Simulation summary

P in a void of the film (site 3, with 2 Ti, 2 Ge and 2 Si as neighbours) at a contact of amorphous Ti0.50(Si,Ge)0.50 on Si0.5Ge0.5, sample 17 by HSE06 + SOC => impurity segregation energy from the bulk -0.94 eV, ΔΦ<sub>Bn</sub> 0.075 eV
B for Si in the film (site 2, with 3 Ti and 3 Si as neighbours) at a contact of amorphous Ti0.50Si0.50 on Si, wide sample 6 by HSE06 + SOC => impurity segregation energy from the bulk -1.20 eV, ΔΦ<sub>Bn</sub> 0.004 eV
P_Si at the a-Ti<sub>0.50</sub>Si<sub>0.50</sub>/Si contact (plane 4, site 8, 4 Si neighbours, wide sample 1) by HSE06 + SOC => impurity segregation energy from the bulk -0.31 eV, ΔΦ<sub>Bn</sub> -0.291 eV
Se substituting for Si in atomic layer 2 (site 3, coordinated by 1 Ti, 2 Ge and 2 Si) in sample 2 of an amorphous Ti<sub>0.62</sub>(Si,Ge)0.38 contact on Si<sub>0.5</sub>Ge<sub>0.5</sub> by HSE06 + SOC => impurity segregation energy from the bulk -1.91 eV, ΔΦ<sub>Bn</sub> -0.199 eV